## the reaction TiI4(g) + Si3H8(g) → TiSi2(s) + SiI4(g) + 4 H2(g)
ωB97M(2) with measured sublimation enthalpies and rev-vdW-DF2's formation energy of the solid results
remark: the same calculation in ωB97M-V missed its lab check
Δ_rH(298 K): -0.83 eV